Computed values

* Hf2Pt3S7Se3 (space group Cm), sheet, 1 layer: PET-OMat-S+D3(BJ) (machine-learned potential) formation energy -0.7 eV per atom
* orthorhombic YNbN<sub>2</sub>O(010) (space group Pmc2<sub>1</sub>), slab thickness = 6.2 Å: hybrid DFT (HSE06) calculated bandgap 2.5 eV
* MgTaGe, (001) thin film, approximately 14 Å thick, indexed in the ordered unit cell, with Al on the outermost Mg sites: DFT-PBEsol DOS within ~0.2 eV of E<sub>F</sub> 0.494 states/eV per atom
* EuHg (space group Pm-3m): hybrid DFT (HSE06) (remark: doubtful: it includes the strain energy of another functional's geometry) formation energy -0.5 eV per atom
* tetragonal ordered LiBr<sub>0.5</sub>I<sub>0.5</sub>(110) (space group I-42d), slab thickness = 4.3 Å: hybrid DFT (HSE06) γ<sub>surf</sub> 0.1 J m⁻²
* trigonal Sc<sub>3</sub>Cu<sub>3</sub>SeS<sub>5</sub> (space group P31m): hybrid DFT (HSE06) G<sub>VRH</sub> 35.61 GPa, Young's modulus E in the Hill approximation 93.19 GPa, ScCuSe<sub>2</sub>–ScCuS<sub>2</sub> mixing energy (P3m1 endmembers as reference) 1.093 meV atom⁻¹, Poisson's ratio (Voigt–Reuss–Hill average) 0.308, polycrystalline P-wave velocity 5.577 km s⁻¹, polycrystalline transverse sound velocity 2.935 km s⁻¹
* rhombohedral KCrSeTe (space group R3m), neutral H in an interstitial position, calculated in a cell of 28 atoms: DFT (LDA) net spin magnetisation per cell 20 μ_B, largest local magnetic moment (spin contribution) 3.477 μ_B
* Sr5N2S2 (space group C2/m), (010) surface, 4.9 Å film: DFT-PBEsol γ<sub>surf</sub> 0.6 J m⁻²
* rhombohedral W<sub>2</sub>Co<sub>3</sub>Cu<sub>3</sub> (space group R32): DFT-PBEsol calculated bandgap 0.0 eV
* tetragonal ZrNbGa (space group P4/nmm): DFT (r2SCAN) DOS within ~0.4 eV of E<sub>F</sub> 0.764 states/eV per atom
* tetragonal Sc<sub>4</sub>ZrN<sub>4</sub>(001) (space group I4/m), slab thickness = 8.9 Å: hybrid DFT (HSE06) (remark: doubtful: it includes the strain energy of another functional's geometry) γ<sub>surf</sub> 1.3 J m⁻²
* Pd3PtCd2 (space group P4/mmm): PET-OMat-S (machine-learned potential) elastic stiffness c44 70.81 GPa, Poisson's ratio (Voigt–Reuss–Hill average) 0.351, polycrystalline P-wave velocity 3.980 km s⁻¹, polycrystalline transverse sound velocity 1.908 km s⁻¹, elastic-constant Debye temperature T<sub>D</sub> 249.6 K
* monoclinic ZrTi<sub>2</sub>Nb<sub>6</sub>(110) (space group C2/m), slab thickness = 8.3 Å: hybrid DFT (HSE06) DOS within ~0.2 eV of E<sub>F</sub> 0.875 states/eV per atom
* tetragonal B<sub>2</sub>CS(110) (space group I-42d), slab thickness = 7.3 Å: GW (G0W0 from PBEsol) calculated min. direct gap 2.004 eV
* tetragonal NiAu<sub>4</sub>Ag (space group P4/mmm), neutral He in an interstitial position, 24-atom host supercell, chemical potentials taken from the elemental phases: r2SCAN-L (remark: doubtful: it includes the strain energy of another functional's geometry) formation energy 3.6 eV
* monoclinic In<sub>4</sub>Al<sub>3</sub>P<sub>3</sub>As<sub>4</sub> (space group Cm): hybrid DFT (HSE06) calculated largest spacing between adjacent energy levels near the Fermi level 1.247 eV, calculated ε(lowest unoccupied) − ε(highest occupied) 1.247 eV
* YMn2Si2 (space group No. 139), (100)-oriented surface, 3.8 Å thick: PBEsol+DMFT largest long-lived d-shell local moment in the paramagnetic state 2.863 μ_B, maximum equal-time d-shell moment 3.167 μ_B
* Sc4Au2CuGa (space group R-3m): PET-OMat-S (machine-learned potential) (remark: without LO-TO splitting) top zone-centre optical mode 212 cm-1
* NbCoSi (space group P4/nmm), (001) surface, 12.3 Å film: DFT-PBEsol DOS within ~0.2 eV of E<sub>F</sub> 0.534 states/eV per atom
* Cu7Zn (space group Fm-3m), neutral Zn vacancy, 32-atom cell: optB86b-vdW DOS within ~0.4 eV of E<sub>F</sub> 0.306 states/eV per atom
* tetragonal CsKPdH<sub>2</sub>(110) (space group I4mm), slab thickness = 6.0 Å: HLE17 ionization potential (IP) 3.4 eV
* tetragonal ordered ZnSn<sub>0.5</sub>Si<sub>0.5</sub>N<sub>2</sub> (space group I-4), Fe replacing Sn, 1 out of 5: DFT-PBEsol calculated largest spacing between adjacent energy levels near the Fermi level 0.374 eV, calculated ε(lowest unoccupied) − ε(highest occupied) 0.000 eV
* tetragonal Rh<sub>5</sub>Zn<sub>4</sub>Si(110) (space group P4/mmm), slab thickness = 8.3 Å: EV93 electron work function 4.2 eV
* HfZr3Sb2P2 (space group P3m1): DFT (r2SCAN) B<sub>0</sub> 122 GPa
* tetragonal Ti<sub>4</sub>NbCN<sub>4</sub> (space group I4/mmm), neutral N vacancy (next to 6 Ti), 50-atom host supercell, chemical potentials taken from the elemental phases: DFT (r2SCAN) formation energy 2.9 eV
* HfZrCoAs (space group P21/m), (100) surface, 9.9 Å film: hybrid DFT (HSE06) electron work function 3.9 eV
* trigonal K<sub>2</sub>PdNiH<sub>6</sub> (space group P-3m1): DFT-PBEsol DOS within ~0.2 eV of E<sub>F</sub> 0.124 states/eV per atom, G<sub>VRH</sub> 15.15 GPa, Young's modulus E in the Hill approximation 38.90 GPa, elastic stiffness c11 39.00 GPa, elastic stiffness c12 15.85 GPa, elastic stiffness c13 5.30 GPa
* ordered SnS<sub>1.2</sub>Se<sub>0.8</sub>, two-dimensional crystal: DFT-PBEsol ionization potential (IP) 6.2 eV
* monoclinic ordered Zn<sub>0.2</sub>Cd<sub>0.8</sub>Se<sub>0.4</sub>S<sub>0.6</sub> (space group C2): hybrid DFT (HSE06) calculated bandgap 2.0 eV
* Au7Cd2Ga2 (space group C2/m): hybrid DFT (HSE06) average volume per atom 19 Å^3/atom
* enargite-type copper selenophosphate, Te replacing P, 1 out of 4: r2SCAN+SOC (remark: doubtful: it includes the strain energy of another functional's geometry) substitutional energy 1.3 eV
* BaSr2Pd (space group Cmcm), (001) surface, 5.2 Å film: r2SCAN+SOC DOS within ~0.2 eV of E<sub>F</sub> 0.847 states/eV per atom